[DFT-r2SCAN] BaCaCu2Si2 [P-3m1], (11-20) surface, 4.1 Å film: work function Φ = 3.02 eV